Calculated properties

Sr3MgIn [Cmcm] | LDA | density of states within about 0.2 eV of the Fermi energy 0.737 states/eV per atom
SrCd$_2$ [Imma, No. 74], (1 1 0) slab, 4.3 Å film | SOGGA (remark: doubtful) | density of states within about 0.2 eV of the Fermi energy 0.455 states/eV per atom
YNi$_4$As$_2$ [P4$_2$/mnm, No. 136], (0 0 1) slab, 7.5 Å film | SOGGA | density of states within about 0.2 eV of the Fermi energy 0.973 states/eV per atom
Ni$_2$CuAl [Pmmm, No. 47] | HSE06 | density of states within about 0.2 eV of the Fermi energy 0.219 states/eV per atom | mean magnitude of the group velocity on the Fermi surface 8.904 10⁵ m/s